DFT results

According to r²SCAN, Sr2La6Cu3IrO16 (No. 12) has a formation enthalpy of -2.67 eV atom⁻¹.
At the r²SCAN level, HfGa2Al8 (No. 71) shows a second-order elastic constant C11 of 130 GPa, a second-order elastic constant C12 of 62.6 GPa, a second-order elastic constant C13 of 59.2 GPa, a second-order elastic constant C22 of 126 GPa, a second-order elastic constant C23 of 76.1 GPa and a second-order elastic constant C33 of 146 GPa.
According to r2SCAN+rVV10, C11H14N2O2 (No. 15) has an effective electron mass in the b direction of 6.1 m0, an electron effective mass along a direction 2° from [100] of 11 m0 and an electron effective mass me* at 2° from the (001) normal of 47 m0.
According to r2SCAN+U, CdNiCl5 (No. 15) has a magnetic moment per atom of 0.00 Bohr magnetons per atom.
According to r²SCAN, Pd7InAs2 (I4/mmm) has a real part of the dielectric function at 633 nm of -8.5 and an imaginary part of the dielectric constant at a wavelength of 633 nm of 19.
At the r2SCAN+rVV10 level, Rb4AgI5 (No. 79) shows an average Bader volume per Rb atom of 30.3 Å³, an average Bader volume per Ag atom of 24.8 Å³ and an average Bader volume per I atom of 58.1 Å³.
According to r2SCAN+U+rVV10, RbKMnCl6 (P312) has a hole effective mass in the ab plane of 46 m0 and a c-axis hole effective mass of 14 m0.
At the r²SCAN level, RbCdZrF7 (No. 63) shows a hydrostatic pressure coefficient of the energy gap of 69.0 meV/GPa, a calculated band gap volume deformation potential of -4.22 eV, a calculated direct band gap deformation potential ∂Eg,dir/∂ln V of -4.22 eV and a bulk modulus of 61.2 GPa.